DFT results

When HfSeS on GaS is calculated with r2SCAN+rVV10, the binding energy is 13.2 meV/Å², the spacing is 3.42 Å and the interface dipole is 0.0543 eV.